{"compound": "amorphous phase of InGaZnO₄ (3 K/ps quench)", "system": "In atom (bonded to 6 O; 3.70 Å from the defect) at an O vacancy holding one H (charge +1; as H on metal; the missing O was bonded to 2 Ga and 1 Zn; nearest metals Ga at 1.8 Å, Ga at 2.0 Å, Zn at 2.7 Å, Zn at 2.9 Å and Zn at 3.2 Å)", "method": "r2SCAN", "remark": "such values missed their lab check, which had only other elements; a learned potential made the glass", "¹¹⁵In C_Q [MHz]": 188, "electric field gradient asymmetry parameter": 0.70}